When the gas-phase dissociative electron attachment e⁻ + InOI → InO⁻ + I is calculated with r2SCAN-D4//ωB97X-D3(BJ) (remark: not checked against measurements), the minimum energy thermochemically required for the reaction at 0 K is 0.07 eV.

When SiHF3 adsorbed on Si-terminated MnP-type RhSi(011) (axes b < a < c) is calculated with rev-vdW-DF2, the ΔZPE_ads is 0.01 eV, the net QTAIM charge on the adsorbate is -0.06 e, the change in work function due to adsorption of one adsorbate per 1.58 nm² is 0.16 eV and the highest adsorbate normal-mode frequency (harmonic approximation) is 2228 cm^-1.

We ran LDA on wurtzite ZnO with Ca on 8.33% of the cation sites ((0001) film at +3% biaxial strain, one quasi-random Zn44Ca4O48 cell) (remark: not checked against measurements) and found that its thickness coupling coefficient kt² is 21.2 %.

When the loss of O⁻ from LuOF on gas-phase electron attachment to leave neutral LuF is calculated with PBE0-D3(BJ)//ωB97X-D3(BJ) (remark: not checked against measurements), the minimum energy thermochemically required for the reaction at 0 K is 3.73 eV.

When one Kr atom on free-standing graphene with a six-atom hole (one ring) (transition-state structure for through-plane transport) is calculated with r2SCAN+rVV10, the energy cost of deforming the sheet is 0.02 eV, the net magnetic moment is 0.00 Bohr magnetons, the size of the largest atomic moment that opposes the main one (in its PAW sphere) is 0.59 μB and the size of the largest atomic moment (in its PAW sphere) is 0.59 μB.

When the gas-phase dissociative ionization e⁻ + GeOF2 → GeF2⁺ + O + 2 e⁻ is calculated with PBE0-D3(BJ)//ωB97X-D3(BJ) (remark: not checked against measurements), the minimum energy thermochemically required for the reaction at 0 K is 14.23 eV.

We ran ωB97M-V/SMD//B3LYP-D4 on the bond-breaking attack of HF with HOAc on the Si–Si bond of the Si model cluster Si(SiH₃)₂(OH)-SiH₃ in water (1 M pre-complexed etchant, +3 explicit H2O, associative route) (remark: this method missed its lab check) and found that its electronic energy change on forming the reactant complex from the isolated reactants is -35.2 kJ mol⁻¹, its electronic energy of the first transition state (Si-F bond formation) relative to the separated reactants is 2.4 kJ mol⁻¹, its E_el(adduct intermediate) − E_el(separated reactants) is -11.3 kJ mol⁻¹, its electronic energy of the second transition state relative to the separated reactants (Si-Si breaks and H transfer) is 27.9 kJ/mol and its electronic energy of the product complex relative to the isolated reactants is -141.3 kJ mol⁻¹.

We ran LAK on r2SCAN geometries on a Zn atom (bonded to 4 O; 3.53 Å from the defect) at an O vacancy holding two H (charge 0; as two H on metals; the missing O was bonded to 2 In and 1 Zn; nearest metals In at 2.0 Å, Zn at 2.1 Å, In at 2.1 Å, Zn at 3.6 Å and Zn at 3.6 Å) in low-density amorphous InGaZnO₄ (5.53 g/cm³) (remark: such values missed their lab check; a learned potential made the glass) and found that its ⁶⁷Zn NQCC (C_Q) is 36.4 MHz.

When C54 TiSi₂ with Al substituted on Ti sites at the (113) twin boundary (A = 0.72 nm² per solute, unit cell set with c > b > a) is calculated with r²SCAN (remark: not checked against measurements; the fracture surfaces are metastable), the Δ(2γ_int) per solute atom in the Rice-Wang model, solute in the as-cleaved position (negative = embrittling) is -0.63 eV, the Δ(2γ_int), solute left at its as-cleaved site is -0.14 J m-2 and the free surface segregation energy E_seg (bulk TiSi₂ substitutional reference, solute not moved from its as-cleaved site, exothermic negative) is -2.02 eV.

We ran PBEsol ΔSCF on r2SCAN+rVV10 geometries on a surface Si atom (bonded to 3 Si, and to N of the adsorbate; 0.4 Å below the adsorbate-free surface's top heavy atom) beside intact adsorbed HNMe2 on clean Si(100)-p(2×2) with buckled dimers (adsorbed at an areal density of 0.85/nm²) and found that its Si 2p3/2 core ionization energy (relative to the vacuum level of the surface with no adsorbate, calibrated using one experimental peak) is 105.01 eV and its Si 2p3/2 binding energy shift relative to the substrate peak is 0.67 eV.

We ran GGA-PBEsol on the band of the C-H stretch of CH3 bonded to N (the 2nd highest in wavenumber of 3 such; 3 modes per cell) at the reacting site after the step N-H* + SiMe2(NMe2)2 → N-SiMe(NMe2)2* + CH4 on (0001) surface of β-Si₃N₄ bearing 6.0 NH₂ and 6.0 NH per square nanometer (supercell cross-section 1.5 nm²) (remark: such values missed their lab check in r2SCAN+rVV10; the product may have lower forms) and found that its harmonic freq. (intensity-weighted avg.) is 2898 cm^-1.

When the aqueous reaction Si(OCH3)3(CH2OC(O)(C(CH3)(=CH2))) + H2O → Si(OH)(OCH3)2(CH2OC(O)(C(CH3)(=CH2))) + CH3OH (undissociated molecules at 1 mol/L in pure water, no explicit solvent) is calculated with DLPNO-CCSD(T)/CBS//B3LYP-D4 plus ωB97M-V/SMD solvation (remark: checked against only a few measurements), the G(products) − G(reactants) at 25 °C is -12.4 kJ mol⁻¹.

We ran LAK on r2SCAN geometries on an O atom (bonded to 2 In and 1 Ga; 2.87 Å from the defect) at an O vacancy holding two H (charge 0; as two H on metals; the missing O was bonded to 2 In and 1 Ga; nearest metals Ga at 1.9 Å, In at 2.1 Å, In at 2.2 Å, Ga at 3.6 Å and In at 3.7 Å) in a-InGaO (In:Ga = 1:1) (remark: such values missed their lab check; a learned potential made the glass) and found that its ¹⁷O quadrupole coupling C_Q (eQV_zz/h) is 4.90 MHz.

When the dissociation of gaseous HfClBr₂⁺ into HfClBr and Br⁺ is calculated with ωB97M-V//ωB97X-D3(BJ) (remark: not checked against measurements; spin-contaminated), the dissociation energy at 0 K is 8.31 eV.

We ran r2SCAN on r2SCAN+rVV10 geometries on an O atom (in C5H10O2; bonded to H and C; accepting an H bond from O) of reacted tBuCOOH (turned into C6H13O2 (with CH3 from the slab, on Si)) on trimethylsilylated α-cristobalite SiO₂(101) (2.4 OSiMe3/nm², 2.4 OH/nm²) (adsorbed at an areal density of 0.61/nm²) (remark: one of several forms of this termination; other products may be lower) and found that its net Bader charge of the oxygen atom in the ground state is -1.20 e, its Bader atomic charge q(O) in the core-hole final state, hole charge counted is -0.77 e and its increase in the adsorbate's Bader electron population with the core hole (an overestimate of the charge transfer) is 0.29.

We ran HISS on interstitial F in monoclinic HfO2 in P21/c (net spin 2 μB at charge +1 and 1 μB at charge 0, in a metastable form at charge +1) (remark: the same atoms are lower as another defect; the host also self-traps holes; from an extrapolated curve; such barriers missed their lab check, and real ones can be far lower) and found that its height of the crossing point above the initial-state minimum in the configuration coordinate diagram, hole capture at q = 0 is 0.05 eV and its Marcus barrier for valence-band hole capture by the 0 charge state is 0.05 eV.

We ran binary-encounter-Bethe (BEB) theory on Hartree-Fock orbitals with an ωB97M-V threshold on gaseous TiEt (name: ethyltitanium) (remark: not checked against measurements; Hartree-Fock's electronic state may differ from DFT's) and found that its k_iz (Maxwellian, T_e = 2 eV) is 1.7e-15 m³/s, its k_iz (Maxwellian, T_e = 3 eV) is 7.1e-15 m³/s, its k_iz (Maxwellian, T_e = 5 eV) is 2.8e-14 m³/s and its k_iz (Maxwellian, T_e = 10 eV) is 1e-13 m³/s.

When the reaction cyclo[CH2CH2CHCHCH2CHCHCH]* → cyclo[CH2CHCHCHCH2CHCHCH]* + H* on Al-terminated θ-CuAl2(001) is calculated with harmonic transition-state theory on RPBE//rev-vdW-DF2, the log10 of the rate constant of the forward reaction in s⁻¹ at 200 °C is 1.4, the log10 of the rate constant of the forward reaction in s⁻¹ at 300 °C is 3.4, the log10 of the rate constant of the forward reaction in s⁻¹ at 400 °C is 4.9 and the log10 of the reverse reaction rate per site in s⁻¹ at unit coverages and 300 °C is 3.5.

When the aqueous cleavage of the Sn-O bond of Sn(OH)3-OZn(OH)(H2O)2 (a cluster model of an oxide of In, Ga, Zn or Sn, such as IGZO or ITO) by HCl (3 further explicit waters, etchant at 1 mol/L, its parts already together, a path on which the metal first binds the new group) is calculated with ωB97M-V/SMD//B3LYP-D4 (remark: this method missed its lab check; includes the metal's uptake of water; the metal may hold too few waters; forms with a further bridge, which can be much lower, were left out), the electronic energy change on forming the reactant complex from the isolated reactants is -198.8 kJ mol⁻¹, the electronic energy of the first transition state (Sn-Cl bond formation) relative to the separated reactants is -183.9 kJ mol⁻¹, the reaction intermediate electronic energy (bond not yet cleaved, incoming non-water group coordinated to the metal, zero at infinitely separated reactants) is -220.4 kJ mol⁻¹, the relative electronic energy of TS2 (Sn-O scission, separated reactants as zero) is -159.2 kJ mol⁻¹ and the electronic energy of the product complex relative to the isolated reactants is -168.6 kJ mol⁻¹.

When an O atom (bonded to 2 In and 1 Ga; 2.72 Å from the defect) at an O vacancy holding one H (charge -1; as H on metal; the missing O was bonded to 1 In and 2 Ga; nearest metals Ga at 1.9 Å, In at 2.0 Å, Ga at 2.7 Å, Zn at 3.1 Å and Zn at 3.3 Å) in amorphous In-Ga-Zn-O (In:Ga:Zn = 2:1:1) is calculated with LAK on r2SCAN geometries (remark: such values missed their lab check; a learned potential made the glass; it may ionize in a larger cell; metals trap two of the electrons, and in HSE06 such forms are almost never as stable as charge +1), the ¹⁷O quadrupole coupling C_Q (eQV_zz/h) is -3.94 MHz.

When polar orthorhombic (Pca2_1) HfO₂, Mo on 12.5% of cation sites, compensating cation vacancies on 6.25% of cation sites (stress-free, one SQS (Hf₂₆Mo₄O₆₄), homogeneous switching, polar layers become spacers and spacers become polar) is calculated with LDA (remark: not checked against measurements), the ferroelectric switching energy barrier is 80.5 meV per formula unit, the end-point energy difference of the switching path (final minus initial) at fixed dopant arrangement is 5.3 meV per formula unit and the c-axis spontaneous polarization, half the polarization change on switching is 52.4 μC cm⁻².

We ran transition-state theory on HSE06-D3(BJ)//r2SCAN+rVV10 on the reaction P(SiH3)3(g) + Cl* → P(SiH3)2* + SiH3Cl(g) (exchange with a surface group; the two bonds swap partners) at a surface Ge atom next to Si on chlorine-terminated Si(001)-2×1 surface (periodic surface cell, 2.36 nm²) (remark: not checked against measurements) and found that its log10(k/s⁻¹) from the adsorbed state at 800 °C is 5.6 and its log10(k/s⁻¹) from the adsorbed state at 1000 °C is 6.2.

We ran rev-vdW-DF2 with HSE06 band edges on interstitial Mg (Mgᵢ) in cubic perovskite SrTiO₃ (using elemental reference phases for the atomic chemical potentials) (remark: a lower state may be missing; not checked against measurements) and found that its midgap formation energy is 0.03 eV and its stable charge state q at midgap E_F is 2 e.

When Gd on the Ge site in cristobalite-like GeSe2 in I-42d, #122 is calculated with r2SCAN+rVV10 with HSE06 band edges + a polaron self-interaction correction (remark: not converged with the cell's size; a charge may not be stable; such peaks were too low in GaN; this method missed its lab check on levels), the PL band maximum ħω_max for radiative capture of a CBM electron in charge state 0 is 1.27 eV.

When LiSr₂Ge₃ in Fddd (r2SCAN-optimized geometry with lattice parameters a < b < c) is calculated with r2SCAN + SOC + Boltzmann transport with a constant relaxation time (remark: the same calculation in r2SCAN missed its lab check on Hall coefficients for a constant mean free path; its Fermi surface is small, so slight doping could change this greatly; so anisotropic that a polycrystal's value can lie far from the mean), the weak-field ordinary Hall coefficient at 295 K with the magnetic field along the a axis is 117 ×10⁻¹⁰ m³/C, the ordinary Hall effect (OHE) coefficient in a weak b-axis magnetic field at 295 K (negative for electrons) is 89.3 ×10⁻¹⁰ m³/C, the ordinary weak-field Hall coefficient at 295 K with the field along the c axis (negative for electron-like carriers) is -133 ×10⁻¹⁰ m³/C and the orientationally averaged weak-field ordinary Hall coefficient at 295 K is 24.2 ×10⁻¹⁰ m³/C.

We ran r2SCAN+rVV10//rev-vdW-DF2 on MoOI₂* → MoOI* + I* on Mo(111) (remark: this method puts whole depositions too far uphill; a bond is so stretched that an adsorbate may be little more than its pieces) and found that its energy change of the surface reaction, each species adsorbed on its own is -0.20 eV.

We ran r2SCAN+rVV10//rev-vdW-DF2 on SiHN(CH₃)₂(ads) → N(CH₃)₂(ads) + SiH(ads) on NbSi₂(101̄2) with Si termination (remark: the same calculation in rev-vdW-DF2 missed its lab check; the barrier may be too low, as DFT didn't follow the whole path) and found that its activation energy from the adsorbed reactant is 0.33 eV.

We ran r2SCAN on r2SCAN+rVV10 geometries on the adsorbed product of the step Hf(NMe2)3* → Hf(NMe2)2* + NMe2* (earlier: Hf(NMe2)4 dissociates at its bond to NMe2) on clean wurtzite ZnO(101̄0) (adsorbed at an areal density of 0.75/nm²) (remark: the product may have lower forms) and found that its vacuum level (VL) shift due to the adsorbate, referenced to the adsorbate-free surface is -1.09 eV.

We ran ωB97M-V without VV10//ωB97X-D3(BJ) on gaseous CoCl2 (name: cobalt dichloride) (remark: not checked against measurements) and found that its isotropic static electronic polarizability is 8.24 Å^3.

We ran r2SCAN-D4/SMD//B3LYP-D4 on the aqueous cleavage of the Si-O bond of Si(OH)F2-OH by F⁻ (3 further explicit waters, etchant at 1 mol/L, associative path) (remark: this method missed its lab check) and found that its free energy of adduct intermediate IM3 with respect to the isolated reactants at 25 °C is 19.3 kJ mol⁻¹ and its G(TS4) − G(separated reactants) for Si-O cleavage at 25 °C is 22.9 kJ mol⁻¹.

We ran scalar-relativistic Hartree-Fock on a two-atom system of uncharged Br and I in free space (ΔE = E_pair − ΣE_atom, lowest electronic state identified) (remark: not checked against measurements) and found that its interatomic potential at 1.3 Å is 73.23 eV, its interatomic potential at 1.4 Å is 49.74 eV, its interatomic potential at 1.5 Å is 33.29 eV, its interatomic potential at 1.6 Å is 21.84 eV, its interatomic potential at 1.8 Å is 8.543 eV and its interatomic potential at 2 Å is 2.518 eV.

We ran ωB97M-V on the gas-phase reaction PH2Br → PH + HBr and found that its imaginary frequency of the transition state (absolute value) is 690 cm^-1, its P···H separation in the TS structure for the bond undergoing scission is 2.360 angstrom, its P···Br separation in the TS structure for the bond undergoing scission is 2.541 angstrom and its forming Br-H bond length in the transition state is 1.439 angstrom.